Calculations on the Ga_Al–Zr_Al complex in alpha-Al2O3 (charge 0, spin 1/2, about C1 symmetry) with PBEsol on HSE06 geometries (remark: this charge is never the stable one) yield a total spin-up minus spin-down population of the Al atoms of 0.04 electrons, a total spin-up minus spin-down population of the Ga atoms of 0.00 electrons, a total spin-up minus spin-down population of the O atoms of 0.29 electrons and a total spin-up minus spin-down population of the Zr atoms of 0.66 electrons.
Calculations on S on N's site next to a vacancy of Al in wurtzite AlN [P63mc] (charge 0, spin 1, about Cs symmetry) with DFT-HSE06 yield a total spin-up minus spin-down population of the Al atoms of 0.04 electrons, a total spin-up minus spin-down population of the N atoms of 1.88 electrons and a total spin-up minus spin-down population of the S atoms of 0.09 electrons.
With DFT-HSE06, we obtain for the Al_Zr–Cl_O complex in m-ZrO2 (charge -1, spin 1/2, on the O site with 3 Zr at a mean 2.09 Å, about C1 symmetry) a total spin-up minus spin-down population of the Al atoms of 0.00 electrons, a total spin-up minus spin-down population of the Cl atoms of 0.01 electrons, a total spin-up minus spin-down population of the O atoms of 0.29 electrons and a total spin-up minus spin-down population of the Zr atoms of 0.70 electrons.